Relaxed structures from a DFT study of Re on Al's site in Ga3AlP4 (P-43m)

They can include metastable forms and reference structures, such as a clean host or a free molecule. Learned potentials proposed many of the starting structures, and made any amorphous part.

A periodic cell (Al5Ga18P24Re, charge +4), relaxed in r2SCAN:
48
Lattice="-5.4595 -5.4595 5.4595 -5.4595 5.4595 5.4595 -5.4595 0 -10.9189" pbc="T T T"
P -6.74 -1.279 -9.618
P -9.54 -1.364 -6.836
P -6.828 1.386 -6.805
Ga -8.134 -2.686 -5.517
Al -5.467 -0.001 -5.437
Ga -8.147 2.695 -5.362
P -9.6 -4.117 -4.135
P -6.825 -1.376 -4.084
P -9.549 1.34 -4.093
Ga -2.801 -0.062 -2.777
Ga -10.977 -2.685 -2.687
Ga -8.171 -0.021 -2.712
Ga -10.807 2.682 -2.675
Ga -5.46 2.709 -2.722
P -6.825 -4.08 -1.374
P -9.531 -1.385 -1.371
P -4.12 -1.357 -1.356
P -12.265 1.379 -1.369
P -6.829 1.364 -1.368
P -9.55 4.121 -1.351
Ga -8.193 -2.755 0.001
Al -10.885 -0.007 -0.011
Al -5.495 -0.01 0.01
Ga -8.186 2.7 -0.001
P -6.833 4.124 1.348
P -9.558 -4.085 1.371
P -12.256 -1.353 1.359
P -6.849 -1.388 1.372
P -9.548 1.365 1.364
P -4.119 1.38 1.367
Ga -5.4 -2.687 2.684
Ga -8.211 -0.021 2.71
Ga -10.924 2.708 2.713
Ga -5.57 2.684 2.67
Ga -13.583 -0.059 2.771
Ga -2.781 0.101 2.781
P -6.787 -4.124 4.147
P -9.561 -1.372 4.083
P -6.828 1.339 4.09
Al -10.917 0.004 5.434
Ga -8.229 2.689 5.36
Re -5.458 -5.426 5.459
Ga -8.252 -2.68 5.513
Al -5.457 0.002 5.456
P -6.839 -1.357 6.833
P -9.553 1.382 6.807
Ga -8.133 0.102 8.129
P -9.64 -1.28 9.614

A periodic cell (Al5Ga18P24Re, charge +2, atomic moments summing to 1.7 μB), relaxed in r2SCAN with forces of up to 0.12 eV/Å left:
48
Lattice="-5.4595 -5.4595 5.4595 -5.4595 5.4595 5.4595 -5.4595 0 -10.9189" pbc="T T T"
Ga -8.208 0.061 -8.167
P -6.827 1.381 -6.811
Ga -8.155 -2.698 -5.506
Al -5.462 0.001 -5.443
Ga -8.171 2.716 -5.4
P -9.584 -4.109 -4.122
P -6.827 -1.375 -4.091
P -9.549 1.35 -4.09
Ga -2.76 -0.042 -2.755
Ga -10.961 -2.698 -2.704
Ga -8.179 -0.014 -2.722
Ga -10.852 2.721 -2.712
Ga -5.46 2.716 -2.723
P -6.831 -4.088 -1.376
P -9.544 -1.377 -1.369
P -4.115 -1.359 -1.366
P -12.272 1.38 -1.377
P -6.827 1.361 -1.368
P -9.55 4.107 -1.351
Ga -8.19 -2.744 -0.002
Al -10.904 0.001 -0.009
Al -5.476 0.002 0.007
Ga -8.189 2.713 -0.002
P -1.337 -1.334 1.334
P -6.83 4.107 1.348
P -9.549 -4.089 1.372
P -12.265 -1.359 1.365
P -6.835 -1.378 1.366
P -9.551 1.361 1.364
P -4.11 1.381 1.376
Ga -5.417 -2.698 2.699
Ga -8.199 -0.013 2.718
Ga -10.919 2.716 2.719
Ga -5.528 2.722 2.708
Ga -13.62 -0.042 2.751
P -6.797 -4.11 4.121
P -9.553 -1.373 4.087
P -4.085 -1.355 4.085
P -6.83 1.351 4.088
Al -10.919 0.001 5.441
Ga -8.209 2.716 5.397
Re -5.465 -5.445 5.463
Ga -8.225 -2.698 5.502
Al -5.46 0.008 5.459
P -6.837 -1.352 6.833
P -9.553 1.379 6.811
Ga -8.169 0.062 8.163
P -9.592 -1.326 9.59

A periodic cell (Al5Ga18P24Re), relaxed in r2SCAN with forces of up to 0.10 eV/Å left:
48
Lattice="-5.4595 -5.4595 5.4595 -5.4595 5.4595 5.4595 -5.4595 0 -10.9189" pbc="T T T"
P -6.833 1.363 -6.832
Ga -8.201 -2.738 -5.481
Al -5.469 -0.01 -5.468
Ga -8.199 2.719 -5.459
P -9.602 -4.138 -4.137
P -6.838 -1.379 -4.107
P -9.562 1.35 -4.101
P -4.1 1.353 -4.1
Ga -10.937 -2.735 -2.741
Ga -8.195 -0.015 -2.738
Ga -2.737 -0.017 -2.738
Ga -10.918 2.719 -2.741
Ga -5.467 2.717 -2.736
P -9.561 -1.378 -1.372
P -4.11 -1.375 -1.377
P -12.293 1.36 -1.377
P -6.832 1.352 -1.373
P -9.561 4.086 -1.372
Ga -8.198 -2.744 -0.008
Al -10.93 -0.01 -0.011
Al -5.468 -0.01 -0.005
Re -0.014 -0.007 -0.007
Ga -8.198 2.718 -0.009
P -12.287 -1.377 1.36
P -6.833 -1.38 1.358
P -9.563 1.353 1.356
P -4.104 1.359 1.362
P -6.837 4.087 1.354
Ga -5.458 -2.737 2.723
Ga -13.658 -0.02 2.718
Ga -8.201 -0.015 2.72
Ga -2.737 0 2.724
Ga -10.929 2.717 2.718
Ga -5.479 2.721 2.723
P -6.8 -4.135 4.122
P -9.562 -1.375 4.088
P -4.102 -1.368 4.084
P -12.3 1.355 4.08
P -6.836 1.351 4.083
P -4.138 4.116 4.123
Al -10.932 -0.009 5.449
Ga -8.198 2.718 5.441
Ga -8.199 -2.736 5.461
Al -5.472 -0.007 5.452
P -6.841 -1.367 6.821
P -9.564 1.362 6.814
P -6.807 4.112 6.784
Ga -8.203 0.003 8.18

A periodic cell (Al5Ga18P24Re, charge -2), relaxed in r2SCAN:
48
Lattice="-5.4595 -5.4595 5.4595 -5.4595 5.4595 5.4595 -5.4595 0 -10.9189" pbc="T T T"
P -9.595 -1.39 -6.78
P -6.817 1.356 -6.839
Al -5.455 0.01 -5.458
Ga -8.164 2.751 -5.495
Ga -8.232 -2.78 -5.429
P -9.659 -4.215 -4.208
P -6.844 -1.342 -4.106
P -9.558 1.408 -4.107
Ga -10.884 -2.779 -2.784
Ga -5.479 -2.699 -2.73
Ga -8.196 0.039 -2.741
Ga -2.703 0.031 -2.69
Ga -10.954 2.77 -2.737
P -6.846 -4.083 -1.373
P -4.112 -1.355 -1.365
P -14.934 -1.304 -1.421
P -9.558 -1.344 -1.378
P -12.288 1.37 -1.374
P -6.814 1.382 -1.366
P -9.549 4.109 -1.368
Ga -8.191 -2.689 0
Al -10.922 0.011 -0.011
Al -5.462 0.007 0.013
Ga -8.191 2.749 -0.001
P -9.537 -4.082 1.372
P -12.272 -1.354 1.366
P -6.826 -1.348 1.383
P -1.424 -1.283 1.401
P -9.566 1.383 1.366
P -4.095 1.364 1.373
P -6.834 4.112 1.366
Ga -10.904 -2.698 2.73
Ga -13.682 0.03 2.687
Ga -8.187 0.039 2.741
Ga -5.432 2.764 2.728
Ga -5.494 -2.782 2.781
Ga -2.786 -0.019 2.78
P -9.541 -1.341 4.107
P -6.822 1.406 4.108
P -6.728 -4.211 4.205
Ga -8.15 -2.776 5.43
Re -5.451 5.277 5.441
Al -10.926 0.014 5.458
Al -5.46 0.002 5.46
Ga -8.206 2.76 5.496
P -6.786 -1.388 6.781
P -9.558 1.363 6.836
Ga -8.133 -0.006 8.135

A periodic cell (Al5Ga18P24Re, charge -2, atomic moments summing to 1.1 μB), relaxed in r2SCAN:
48
Lattice="-5.4595 -5.4595 5.4595 -5.4595 5.4595 5.4595 -5.4595 0 -10.9189" pbc="T T T"
P -6.815 -1.292 -9.558
P -6.84 1.364 -6.837
Al -5.472 0.011 -5.483
Ga -8.203 2.769 -5.496
Ga -8.22 -2.777 -5.438
P -9.57 -4.198 -4.114
P -12.259 -1.394 -4.117
P -6.832 -1.355 -4.11
P -9.561 1.391 -4.104
Ga -10.888 -2.779 -2.761
Ga -2.741 0.018 -2.754
Ga -5.468 -2.709 -2.723
Ga -13.627 -0.034 -2.743
Ga -8.196 0.022 -2.748
Ga -10.955 2.757 -2.739
P -4.095 -1.354 -1.372
P -9.558 -1.348 -1.374
P -12.286 1.352 -1.363
P -6.818 1.374 -1.372
P -9.553 4.096 -1.364
P -6.808 -4.076 -1.334
P -15.027 -1.277 -1.347
Ga -8.19 -2.697 -0.002
Al -10.927 0.002 0.003
Al -5.454 0.008 -0.001
Re -0.014 -0.004 -0.002
Ga -8.19 2.737 -0.001
P -9.574 -4.076 1.332
P -12.284 -1.358 1.373
P -6.823 -1.344 1.37
P -9.562 1.375 1.37
P -4.095 1.359 1.367
P -6.827 4.097 1.362
Ga -5.485 -2.773 2.748
Ga -10.912 -2.711 2.721
Ga -13.638 0.018 2.747
Ga -8.184 0.024 2.744
Ga -2.752 -0.032 2.742
Ga -5.425 2.766 2.746
P -6.811 -4.183 4.095
P -9.548 -1.353 4.106
P -4.119 -1.392 4.114
P -6.82 1.391 4.104
Ga -8.16 -2.774 5.432
Al -10.909 0.012 5.479
Al -5.461 -0.008 5.459
Ga -8.176 2.769 5.494
P -9.537 1.363 6.834

A periodic cell (Al5Ga18P24Re, charge -4), relaxed in r2SCAN:
48
Lattice="-5.4595 -5.4595 5.4595 -5.4595 5.4595 5.4595 -5.4595 0 -10.9189" pbc="T T T"
P -6.858 1.339 -6.856
Al -5.481 0.028 -5.49
Ga -8.199 2.786 -5.515
Ga -8.225 -2.814 -5.414
P -9.571 -4.252 -4.121
P -12.234 -1.438 -4.134
P -6.835 -1.33 -4.109
P -9.568 1.407 -4.112
Ga -10.862 -2.821 -2.765
Ga -2.75 0.042 -2.768
Ga -8.197 0.05 -2.754
Ga -5.472 -2.686 -2.719
Ga -13.605 -0.093 -2.747
Ga -10.98 2.778 -2.741
P -9.554 -1.326 -1.381
P -4.094 -1.34 -1.372
P -12.294 1.332 -1.37
P -6.811 1.39 -1.372
P -9.556 4.105 -1.365
P -6.79 -4.045 -1.304
P -15.022 -1.252 -1.346
Ga -8.189 -2.662 0
Al -10.928 0.007 -0.001
Al -5.456 0.013 0.002
Ga -8.193 2.745 -0.001
P -9.592 -4.044 1.307
P -12.286 -1.344 1.373
P -6.826 -1.324 1.379
P -1.363 -1.269 1.354
P -4.087 1.337 1.37
P -9.574 1.389 1.371
P -6.827 4.105 1.361
Ga -10.911 -2.688 2.718
Ga -2.774 -0.093 2.746
Ga -8.181 0.053 2.747
Ga -5.402 2.785 2.744
Ga -5.508 -2.818 2.754
Ga -13.627 0.043 2.762
P -6.804 -4.241 4.104
P -4.142 -1.438 4.133
P -9.543 -1.33 4.104
P -6.814 1.407 4.112
Ga -8.152 -2.808 5.41
Al -10.9 0.025 5.491
Al -5.461 -0.029 5.458
Ga -8.182 2.785 5.511
Re -5.472 5.434 5.459
P -9.517 1.339 6.851

A periodic cell (Al5Ga18P24Re, charge -4, atomic moments summing to 1.1 μB), relaxed in r2SCAN with forces of up to 0.11 eV/Å left:
48
Lattice="-5.4595 -5.4595 5.4595 -5.4595 5.4595 5.4595 -5.4595 0 -10.9189" pbc="T T T"
P -6.807 1.334 -6.858
Al -5.447 0.019 -5.476
Ga -8.184 2.741 -5.526
Ga -8.237 -2.771 -5.407
P -9.628 -4.2 -4.179
P -6.819 -1.316 -4.101
P -9.563 1.397 -4.112
Ga -10.861 -2.78 -2.783
Ga -5.467 -2.682 -2.721
Ga -13.638 -0.058 -2.73
Ga -8.196 0.045 -2.743
Ga -2.698 0.049 -2.697
Ga -10.981 2.747 -2.74
P -4.089 -1.357 -1.358
P -15.004 -1.327 -1.365
P -9.558 -1.32 -1.362
P -6.81 1.391 -1.369
P -9.554 4.101 -1.379
P -6.827 -4.062 -1.346
P -12.309 1.344 -1.346
Ga -8.19 -2.665 0
Al -10.936 0.008 0.005
Al -5.451 0.009 -0.007
Ga -8.192 2.756 -0.001
P -9.554 -4.062 1.347
P -4.077 1.343 1.344
P -12.292 -1.357 1.358
P -6.823 -1.318 1.362
P -1.373 -1.327 1.358
P -9.573 1.39 1.367
P -6.828 4.101 1.377
Ga -10.915 -2.683 2.719
Ga -2.741 -0.06 2.724
Ga -13.679 0.049 2.693
Ga -8.185 0.047 2.739
Ga -5.402 2.746 2.738
Ga -5.516 -2.779 2.779
P -4.123 -1.394 4.121
P -9.56 -1.318 4.099
P -6.82 1.396 4.113
P -6.747 -4.199 4.173
Ga -8.141 -2.771 5.403
Al -10.934 0.019 5.477
Al -5.46 -0.023 5.458
Ga -8.198 2.741 5.525
Re -5.46 5.355 5.457
P -6.793 -1.395 6.794
P -9.573 1.334 6.859

A periodic cell (Al5Ga18P24Re, charge -3, atomic moments summing to 0.5 μB), relaxed in r2SCAN with forces of up to 0.14 eV/Å left:
48
Lattice="-5.4595 -5.4595 5.4595 -5.4595 5.4595 5.4595 -5.4595 0 -10.9189" pbc="T T T"
P -6.836 1.353 -6.847
Al -5.47 0.018 -5.477
Ga -8.186 2.771 -5.507
Ga -8.232 -2.791 -5.423
P -9.606 -4.235 -4.162
P -12.241 -1.409 -4.133
P -6.839 -1.337 -4.107
P -9.564 1.406 -4.11
Ga -10.869 -2.8 -2.78
Ga -13.603 -0.045 -2.763
Ga -5.474 -2.691 -2.722
Ga -8.196 0.044 -2.748
Ga -2.724 0.039 -2.73
Ga -10.965 2.77 -2.737
P -14.984 -1.276 -1.382
P -9.554 -1.337 -1.379
P -4.1 -1.347 -1.368
P -12.291 1.351 -1.367
P -6.813 1.386 -1.369
P -9.553 4.106 -1.366
P -6.815 -4.067 -1.338
Ga -8.19 -2.68 -0.001
Al -10.924 0.006 -0.005
Al -5.459 0.01 0.005
Ga -8.192 2.749 0
P -9.568 -4.067 1.337
P -12.28 -1.351 1.368
P -6.827 -1.335 1.377
P -1.399 -1.289 1.386
P -9.57 1.386 1.369
P -4.09 1.353 1.367
P -6.829 4.106 1.364
Ga -10.908 -2.693 2.722
Ga -13.654 0.037 2.725
Ga -8.184 0.044 2.744
Ga -5.415 2.775 2.737
Ga -5.506 -2.796 2.769
Ga -2.775 -0.047 2.76
P -6.765 -4.23 4.149
P -4.137 -1.407 4.13
P -9.543 -1.337 4.105
P -6.818 1.407 4.109
Ga -8.144 -2.79 5.416
Al -10.912 0.018 5.476
Al -5.462 -0.014 5.459
Ga -8.195 2.769 5.503
Re -5.466 5.353 5.461
P -9.542 1.353 6.845

A periodic cell (Al5Ga18P24Re, charge -3, atomic moments summing to 1.7 μB), relaxed in r2SCAN:
48
Lattice="-5.4595 -5.4595 5.4595 -5.4595 5.4595 5.4595 -5.4595 0 -10.9189" pbc="T T T"
P -6.812 1.341 -6.854
P -9.589 4.123 -6.787
Al -5.449 0.014 -5.485
Ga -8.202 2.728 -5.517
Ga -8.225 -2.749 -5.428
P -9.596 -4.143 -4.137
P -12.272 -1.374 -4.104
P -6.812 -1.332 -4.104
P -9.562 1.376 -4.099
Ga -10.882 -2.753 -2.763
Ga -5.467 -2.7 -2.717
Ga -13.669 -0.054 -2.702
Ga -8.192 0.025 -2.739
Ga -2.703 0.04 -2.712
Ga -10.977 2.737 -2.743
P -4.079 -1.366 -1.365
P -9.562 -1.327 -1.355
P -6.811 1.381 -1.37
P -9.553 4.092 -1.378
P -6.824 -4.074 -1.34
P -12.305 1.346 -1.345
Ga -8.19 -2.685 -0.001
Al -10.944 0.004 0.014
Al -5.441 0.004 -0.013
Ga -8.191 2.744 -0.001
P -9.557 -4.074 1.341
P -4.075 1.344 1.343
P -12.301 -1.368 1.366
P -6.819 -1.328 1.356
P -9.572 1.382 1.368
P -6.828 4.091 1.374
Ga -10.915 -2.702 2.716
Ga -2.709 -0.055 2.696
Ga -13.673 0.041 2.707
Ga -8.19 0.026 2.736
Ga -5.405 2.735 2.739
Ga -5.495 -2.754 2.761
P -6.784 -4.143 4.135
P -4.106 -1.373 4.101
P -9.569 -1.332 4.101
P -6.82 1.375 4.098
Ga -8.155 -2.748 5.423
Al -10.931 0.014 5.484
Al -5.46 -0.017 5.458
Ga -8.179 2.728 5.514
Re -5.46 5.451 5.457
P -6.789 4.123 6.781
P -9.568 1.343 6.852

A periodic cell (Al5Ga18P24Re, charge +1, atomic moments summing to 0.8 μB), relaxed in r2SCAN:
48
Lattice="-5.4595 -5.4595 5.4595 -5.4595 5.4595 5.4595 -5.4595 0 -10.9189" pbc="T T T"
Ga -8.197 0.046 -8.18
P -6.819 1.377 -6.818
Ga -8.169 -2.707 -5.49
Al -5.457 0.003 -5.451
Ga -8.184 2.723 -5.432
P -9.589 -4.106 -4.133
P -6.824 -1.367 -4.096
P -9.549 1.356 -4.092
Ga -10.938 -2.71 -2.718
Ga -8.183 -0.008 -2.726
Ga -2.742 -0.03 -2.741
Ga -10.885 2.726 -2.728
Ga -5.461 2.723 -2.724
P -6.834 -4.089 -1.38
P -9.548 -1.369 -1.364
P -4.107 -1.364 -1.365
P -12.277 1.377 -1.371
P -6.825 1.362 -1.365
P -9.553 4.1 -1.359
Ga -8.189 -2.739 -0.002
Al -10.914 0.002 -0.006
Al -5.467 0.002 0.005
Ga -8.189 2.723 -0.002
P -9.546 -4.09 1.375
P -12.273 -1.365 1.363
P -6.83 -1.371 1.362
P -9.552 1.362 1.362
P -4.105 1.38 1.37
P -6.827 4.102 1.355
Ga -5.439 -2.711 2.715
Ga -13.637 -0.031 2.737
Ga -8.196 -0.008 2.722
Ga -10.917 2.723 2.719
Ga -5.496 2.73 2.726
P -6.791 -4.106 4.131
P -9.555 -1.366 4.092
P -4.085 -1.354 4.083
P -6.831 1.356 4.09
P -4.136 4.12 4.136
Al -10.924 0.003 5.447
Ga -8.198 2.721 5.429
Re -5.465 -5.449 5.463
Ga -8.21 -2.708 5.485
Al -5.46 0.008 5.459
P -6.836 -1.353 6.835
P -9.562 1.374 6.818
P -6.793 4.114 6.789
Ga -8.182 0.046 8.176

A periodic cell (Al5Ga18P24Re, charge +3, atomic moments summing to 0.8 μB), relaxed in r2SCAN with forces of up to 0.11 eV/Å left:
48
Lattice="-5.4595 -5.4595 5.4595 -5.4595 5.4595 5.4595 -5.4595 0 -10.9189" pbc="T T T"
P -6.822 1.381 -6.82
Ga -8.139 -2.697 -5.518
Al -5.46 0 -5.449
Ga -8.149 2.708 -5.388
P -9.609 -4.113 -4.132
P -6.824 -1.376 -4.097
P -9.542 1.347 -4.101
P -12.201 4.128 -4.141
Ga -2.784 -0.059 -2.772
Ga -13.599 0.079 -2.774
Ga -10.957 -2.691 -2.697
Ga -8.17 -0.016 -2.723
Ga -10.829 2.705 -2.708
Ga -5.455 2.713 -2.728
P -6.825 -4.086 -1.379
P -9.537 -1.375 -1.373
P -4.125 -1.358 -1.365
P -12.259 1.376 -1.377
P -6.825 1.366 -1.376
P -9.544 4.112 -1.356
Ga -8.188 -2.743 -0.007
Al -10.888 0.002 -0.012
Al -5.486 0.003 0.002
Ga -8.185 2.709 -0.006
P -6.831 4.117 1.344
P -9.548 -4.086 1.366
P -12.251 -1.357 1.355
P -6.834 -1.38 1.363
P -9.55 1.368 1.361
P -4.118 1.379 1.37
Ga -5.408 -2.693 2.682
Ga -8.204 -0.015 2.704
Ga -10.922 2.714 2.713
Ga -5.547 2.71 2.693
Ga -13.594 -0.058 2.759
Ga -2.766 0.077 2.756
P -6.765 -4.11 4.121
P -9.548 -1.375 4.08
P -4.081 -1.366 4.079
P -6.831 1.347 4.087
P -4.18 4.136 4.133
Al -10.913 -0.002 5.433
Ga -8.223 2.706 5.375
Re -5.462 -5.439 5.455
Ga -8.237 -2.697 5.506
Al -5.456 0.008 5.452
P -6.832 -1.363 6.828
P -9.552 1.375 6.808

A periodic cell (Al11Ga36P48Re, charge +2, atomic moments summing to 1.6 μB), relaxed in r2SCAN:
96
Lattice="5.4595 10.9189 5.4595 5.4595 5.4595 -10.9189 -5.4595 10.9189 -5.4595" pbc="T T T"
Ga 0.049 13.636 -13.623
P 1.366 15.024 -12.268
Ga 2.712 8.217 -10.869
Al 0.007 10.932 -10.912
Ga 2.743 13.651 -10.908
Al 0.003 16.386 -10.9
Ga 2.73 19.109 -10.915
P 4.096 9.577 -9.553
P 1.364 12.298 -9.552
P -1.37 15.023 -9.551
P 1.367 17.753 -9.555
P 4.091 20.479 -9.553
P 4.089 15.03 -9.549
Ga 2.706 5.52 -8.165
Ga -0.005 8.21 -8.18
Ga 5.413 8.218 -8.166
Ga 2.725 10.941 -8.18
Ga -2.705 10.982 -8.215
Ga 0.009 13.672 -8.192
Ga 5.448 13.65 -8.2
Ga 2.726 16.39 -8.185
Ga 5.453 19.109 -8.19
Ga 2.728 21.841 -8.193
P 4.098 6.831 -6.808
P 1.368 9.564 -6.83
P 6.832 9.55 -6.834
P -1.347 12.291 -6.822
P 4.097 12.297 -6.822
P 1.369 15.025 -6.817
P 6.809 15.026 -6.826
P 4.093 17.755 -6.822
P 1.367 20.48 -6.828
P 6.831 20.464 -6.826
P 4.093 23.214 -6.833
Ga 2.739 2.751 -5.465
Al 0.008 5.473 -5.454
Ga 2.728 8.212 -5.451
Re -5.452 10.904 -5.451
Al 0.02 10.927 -5.456
Al 5.457 10.923 -5.47
Ga 8.169 13.638 -5.508
Ga -2.704 13.678 -5.507
Ga 2.729 13.655 -5.455
Al -0.01 16.383 -5.463
Al 5.44 16.384 -5.46
Ga 2.72 19.11 -5.464
Ga -2.704 8.176 -5.411
P 1.367 6.839 -4.096
P -1.348 9.564 -4.095
P 4.103 9.565 -4.092
P -4.139 12.257 -4.14
P 1.366 12.294 -4.094
P 6.836 12.297 -4.104
P -1.374 15.01 -4.087
P 4.092 15.021 -4.092
P 9.584 15.053 -4.118
P 1.356 17.757 -4.083
P 6.806 17.752 -4.1
P 4.077 20.479 -4.092
Ga -0.049 19.098 -2.751
Ga 0.051 2.758 -2.748
Ga -2.717 5.463 -2.718
Ga 2.739 5.481 -2.734
Ga 0.011 8.191 -2.716
Ga 5.464 8.195 -2.731
Ga -2.705 10.883 -2.705
Ga 2.734 10.93 -2.734
Ga 0.004 13.649 -2.73
Ga 5.453 13.649 -2.739
Ga 2.726 16.382 -2.731
P 1.368 4.117 -1.364
P -1.361 6.831 -1.362
P 4.098 6.838 -1.363
P 1.37 9.57 -1.37
P -1.37 12.295 -1.371
P 4.096 12.294 -1.367
P 1.366 15.02 -1.37
P 6.827 15.018 -1.383
P -1.361 17.737 -1.362
P 4.086 17.754 -1.367
P 1.34 20.515 -1.335
Al 0.004 5.478 0.004
Ga 2.719 8.191 -0.012
Al 0 10.917 0
Al 5.46 10.924 -0.02
Ga 2.729 13.65 -0.008
Al 0 16.364 0
P 4.093 9.566 1.349
P 6.82 12.293 1.346
P 1.366 6.837 1.365
P 1.372 12.296 1.371
P 4.093 15.004 1.371
P 1.363 17.733 1.363
Ga 2.72 5.464 2.72
Ga 2.707 10.883 2.707
P 4.151 12.238 4.149

A periodic cell (Al11Ga36P48Re), relaxed in r2SCAN:
96
Lattice="5.4595 10.9189 5.4595 5.4595 5.4595 -10.9189 -5.4595 10.9189 -5.4595" pbc="T T T"
Ga 0.004 13.654 -13.651
P 1.366 15.017 -12.282
Ga 2.735 8.186 -10.909
Al 0.003 10.919 -10.917
Ga 2.732 13.651 -10.919
Al 0 16.378 -10.919
Ga 2.731 19.11 -10.921
P 4.093 9.561 -9.554
P 1.364 12.289 -9.556
P -1.367 15.017 -9.555
P 4.093 15.019 -9.554
P 1.363 17.748 -9.559
P 4.095 20.477 -9.554
Ga 2.734 5.468 -8.195
Ga 0.001 8.19 -8.191
Ga 5.452 8.185 -8.194
Ga -2.736 10.929 -8.186
Ga 2.729 10.923 -8.19
Ga -0.001 13.652 -8.189
Ga 5.459 13.65 -8.191
Ga 2.729 16.383 -8.19
Ga 5.46 19.108 -8.189
Ga 2.73 21.841 -8.189
P 4.095 6.826 -6.821
P 1.364 9.558 -6.829
P 6.826 9.552 -6.833
P -1.361 12.285 -6.825
P 4.096 12.287 -6.824
P 1.365 15.018 -6.824
P 6.821 15.017 -6.827
P 4.096 17.745 -6.824
P 1.366 20.476 -6.826
P 6.83 20.468 -6.824
P 4.095 23.207 -6.825
Ga 2.729 2.732 -5.459
Al 0.003 5.461 -5.457
Ga -2.731 8.194 -5.455
Ga 2.73 8.193 -5.461
Re -5.456 10.914 -5.457
Al 0.001 10.918 -5.46
Al 5.462 10.918 -5.465
Ga -2.733 13.644 -5.468
Ga 2.731 13.65 -5.459
Ga 8.194 13.653 -5.467
Al -0.004 16.377 -5.458
Al 5.46 16.378 -5.46
Ga 2.731 19.109 -5.46
P 1.364 6.83 -4.097
P -1.362 9.558 -4.094
P 4.096 9.559 -4.096
P -4.134 12.246 -4.135
P 1.362 12.288 -4.098
P 6.827 12.289 -4.1
P -1.372 15.012 -4.094
P 4.095 15.017 -4.094
P 9.595 15.054 -4.134
P 1.361 17.748 -4.094
P 6.819 17.746 -4.098
P 4.09 20.477 -4.091
Ga 0.011 2.725 -2.725
Ga -2.728 5.461 -2.73
Ga 2.729 5.463 -2.731
Ga 0 8.191 -2.728
Ga 5.46 8.19 -2.73
Ga -2.73 10.915 -2.731
Ga 2.73 10.924 -2.731
Ga 5.459 13.648 -2.73
Ga -0.001 13.65 -2.729
Ga 2.73 16.382 -2.73
Ga -0.007 19.113 -2.726
P 1.366 4.101 -1.367
P -1.362 6.825 -1.363
P 4.096 6.827 -1.365
P 1.365 9.56 -1.367
P -1.365 12.286 -1.367
P 4.097 12.285 -1.364
P 1.365 15.017 -1.366
P 6.828 15.016 -1.37
P -1.362 17.741 -1.364
P 4.094 17.748 -1.366
P 1.326 20.513 -1.325
Al 0.001 5.459 0.001
Ga 2.728 8.191 -0.002
Al 0.002 10.92 0.001
Al 5.46 10.918 0
Ga 2.731 13.649 0
Al 0.002 16.379 0.001
P 1.363 6.828 1.362
P 4.093 9.556 1.36
P 1.369 12.288 1.367
P 6.822 12.287 1.358
P 4.098 15.008 1.369
P 1.365 17.744 1.364
Ga 2.73 5.464 2.729
Ga 2.733 10.913 2.732
P 4.139 12.238 4.138

A periodic cell (Al11Ga36P48Re, charge -2), relaxed in r2SCAN:
96
Lattice="5.4595 10.9189 5.4595 5.4595 5.4595 -10.9189 -5.4595 10.9189 -5.4595" pbc="T T T"
P 1.373 14.998 -12.296
Ga 2.72 13.631 -10.929
Al 0.004 16.349 -10.933
Ga 2.741 19.098 -10.917
P 4.1 9.523 -9.555
P 1.364 12.258 -9.555
P -1.362 14.993 -9.551
P 4.094 14.993 -9.558
P 1.364 17.725 -9.56
P 4.094 20.469 -9.548
Ga 5.499 8.111 -8.231
Ga 2.739 10.886 -8.196
Ga -0.002 13.62 -8.181
Ga 5.467 13.629 -8.185
Ga 8.159 16.347 -8.214
Ga 2.733 16.363 -8.189
Ga 0.004 19.087 -8.183
Ga 5.462 19.097 -8.19
Ga 2.732 21.829 -8.173
Ga 5.428 24.583 -8.217
P 9.436 17.807 -6.932
P 4.098 6.801 -6.829
P 1.369 9.533 -6.823
P 6.826 9.523 -6.838
P -1.362 12.262 -6.821
P 4.099 12.257 -6.824
P 1.366 14.998 -6.821
P 6.83 14.985 -6.824
P 4.102 17.723 -6.821
P 1.368 20.452 -6.817
P 6.8 20.482 -6.822
P 4.085 23.191 -6.808
Ga 2.74 8.16 -5.465
Al -0.011 10.888 -5.456
Al 5.477 10.893 -5.463
Ga 2.737 13.627 -5.457
Al 5.476 16.355 -5.461
Ga 8.164 19.106 -5.459
Ga -2.768 13.569 -5.421
Ga 8.247 13.674 -5.417
Al -0.002 16.352 -5.443
Ga 2.738 19.084 -5.446
Al 5.429 21.82 -5.448
Ga 2.724 24.531 -5.442
P -4.166 12.121 -4.168
P 9.702 15.093 -4.194
P 1.369 6.798 -4.099
P -1.372 9.535 -4.088
P 4.1 9.539 -4.096
P 1.36 12.266 -4.098
P 6.836 12.27 -4.102
P -1.377 14.982 -4.096
P 4.106 14.991 -4.096
P 1.361 17.728 -4.085
P 6.835 17.719 -4.096
P 4.089 20.45 -4.071
Ga 8.246 16.317 -2.778
Ga 2.726 5.427 -2.72
Ga -0.002 8.173 -2.74
Ga -2.739 10.939 -2.745
Ga 2.732 10.904 -2.727
Ga 0.004 13.639 -2.719
Ga 5.476 13.625 -2.722
Ga -2.715 16.364 -2.717
Ga 2.748 16.366 -2.732
Ga 0.045 19.132 -2.67
Ga 5.475 19.073 -2.737
Ga 2.69 21.78 -2.674
P 1.368 4.063 -1.359
P -1.361 6.802 -1.366
P 4.098 6.799 -1.361
P 1.368 9.534 -1.362
P -1.348 12.279 -1.351
P 4.1 12.264 -1.358
P 1.373 15.01 -1.366
P 6.853 14.989 -1.372
P -1.36 17.733 -1.36
P 4.118 17.721 -1.379
P 1.277 20.549 -1.218
Al -0.001 5.426 -0.003
Ga 2.741 8.171 0.013
Al -0.009 10.909 -0.01
Al 5.46 10.893 0.014
Ga 2.731 13.638 0.003
Al 0.009 16.38 0.009
Al 5.476 16.354 -0.03
Ga 2.717 19.118 -0.04
P 1.34 12.272 1.338
P 4.102 15.018 1.345
P 1.365 6.798 1.362
P 4.099 9.53 1.378
P 6.825 12.256 1.375
P 1.37 17.751 1.36
Ga 5.462 13.64 2.711
Ga 2.717 16.369 2.716
Re 5.333 11.057 5.322
